Computed values

* AlH2Cl(ads) → AlH2(ads) + Cl(ads) on Al-terminated Ni2Al3(10-11): rev-vdW-DF2 (remark: this method puts whole depositions too far uphill) reaction energy (each species adsorbed separately) -0.12 eV
* AlN [P63mc], Sn on Al's site at the threading edge (a-type) dislocation, Burgers vector 1/3⟨11-20⟩, line along [0001], glide plane (1-100), core structure: 4 ring, one defect per 10.0 Å of line: DFT (r2SCAN) distance from Sn to its nearest atom (at the core, charge -1) 2.09 Å, Löwdin charge of Sn (at the core, charge -1) 0.96 e, distance of its best site from the core's centre (charge -1) 2.4 Å, excess Voronoi volume of its best site in the clean core (charge -1) 12.4 %
* Ag substituting for one Mo atom at a depth of 5.2 Å in Mo(111): r2SCAN+rVV10 on rescaled rev-vdW-DF2 geometries (remark: the same calculation in rev-vdW-DF2 missed its lab check on pure metals) substitution energy (Ag taken from solid Ag, Mo returned to solid Mo) 2.35 eV
* near-interface Ga_Hf in an a-HfO2/a-InGaZn4O7 stack, interface 2, depth 0.4 Å into a-HfO2, 7 oxygen neighbors: hybrid DFT (HSE06) (remark: one site in one model) net spin moment (charge state -1) 0.00 μB, length of the Ga atom's shortest bond, to O (charge state -1) 1.883 Å, intrinsic atomic orbital (IAO) charge of the Ga atom (charge state -1) 0.99 e